Simulation summary

bond scission in Si3H8* giving SiH3SiHSiH3* + H* on Si-terminated tetragonal WSi2(112) after adsorption of an additional 9.6 Si atoms nm⁻², 1.24 nm² cell
functional: rev-vdW-DF2
length of the breaking Si-H bond in the transition state: 1.66 angstrom
TS imaginary mode frequency with a frozen slab (absolute value): 118 1/cm
total net Bader charge of the adsorbed species in the TS geometry: -0.21 e
zero-point energy correction to the forward activation energy: -0.06 eV

SiH3Cl* → SiH2Cl* + H* on tetragonal MoSi2(112), Si-terminated, 9.7 CO nm⁻² precoverage, 1.24 nm² cell
functional: rev-vdW-DF2
remark: the layer has a lower arrangement that the search missed; the surface itself rearranges; counts from the reactant's rearranged layer; the top may be too high, as its layer is in a higher form than the reactant's; may include a further rebuilding of the surface
length of the breaking Si-H bond in the transition state: 1.74 angstrom
TS imaginary mode frequency with a frozen slab (absolute value): 73 1/cm
total net Bader charge of the adsorbed species in the TS geometry: -0.18 e
zero-point energy correction to the forward activation energy: -0.03 eV

SiH2I2* → SiHI2* + H* on Ru/Si-terminated RuSi(110) (CsCl-type) with 14.4 Si per nm² already adsorbed, 0.97 nm² cell
functional: rev-vdW-DF2
remark: the surface itself rearranges
length of the breaking Si-H bond in the transition state: 1.68 angstrom
TS imaginary mode frequency with a frozen slab (absolute value): 147 1/cm
total net Bader charge of the adsorbed species in the TS geometry: -0.38 e
zero-point energy correction to the forward activation energy: -0.09 eV